First-principles data

| compound | space group | system | functional | remark | result |
|---|---|---|---|---|---|
| C2TiW2 | Immm, #71 | same cell size and shape as TiV2C2 | r²SCAN | - | density of states within about 0.2 eV of the Fermi level 0.519 states/eV per atom; Drude plasma energy (mean over directions) 5.246 eV; resistivity times mean free path, ρλ (mean over directions) 8.939 10⁻¹⁶ Ω m² |
| La3Mg2Ga | P-3m1 | - | mBEEF | - | volume 28.5 Å³/atom |
| AsInN2Ti4 | P-6m2, #187 | - | r²SCAN+SOC | doubtful: it includes the strain energy of another functional's geometry | formation energy -1.33 eV/atom |
| AuBr6Zr | P-1, #2 | - | MS-B86bl | doubtful: it includes the strain energy of another functional's geometry | formation energy -0.76 eV/atom |
| Mg3BeS2Se2 | R3m | - | PET-MAD-S 1.6 (machine-learned potential) | - | elastic constant C44 16.84 GPa; Poisson's ratio (Hill average) 0.350; longitudinal speed of sound in a polycrystal 5.348 km/s; transverse speed of sound in a polycrystal 2.568 km/s; elastic Debye temperature 305.3 K |
| C2Sc3 | P-3m1, #164 | at a pressure of 10 GPa | GGA-PBEsol | - | lowest optical phonon at the zone centre (negative if imaginary) 187.4 cm⁻¹ |
| TaPt5 | P2/m | - | MACE-MPA-0 (machine-learned potential) | - | volume 15.8 Å³/atom |
| BaO18Pb2V6 | C2, #5 | - | MACE-MPA-0 (machine-learned potential) | - | highest zone-centre vibration of the computed cell 943.7 cm⁻¹ |
| Ag2La2S5SeSr2 | Cm, #8 | - | SevenNet-0 (machine-learned potential) | - | volume 25.9 Å³/atom |
| AgBa2Zn3 | R-3m, #166 | - | r²SCAN | - | density 6.324 g/cm³; mean distance to the nearest neighbour 3.122 Å; lattice constant a 5.852 Å; lattice constant c 15.37 Å; mean distance from the Zn site to its 6 nearest neighbours 2.974 Å |
| PbSi5Sn2 | P-42m, #111 | - | GGA-PBEsol | - | formation energy 0.22 eV/atom |
| MgCdZn3S5 | R3m | +1% biaxial strain in the (0001) plane | r²SCAN | - | lowest optical phonon at the zone centre (negative if imaginary) 35.65 cm⁻¹; mean electronic relative permittivity 5.072; long-wavelength refractive index (mean over directions) 2.252; birefringence (extraordinary less ordinary index) -0.025 |
| zinc selenide | - | ε_[110] = +4.5%, uniaxial | r²SCAN | - | energy relative to the unstrained cell 10.67 meV/atom; uniaxial stress, positive in tension 3.388 GPa |
| KO2Tl | R-3m, #166 | - | SCAN | - | volume 15.7 Å³/atom |
| Fr2H3Rb | I4/mmm, #139 | - | LDA+SOC | - | volume 27.9 Å³/atom |
| CdF6He2Hf | Fm-3m, #225 | same cell size and shape as CdHe2TiF6 | HSE06 | - | lowest optical phonon at the zone centre (negative if imaginary) -96.92 cm⁻¹ |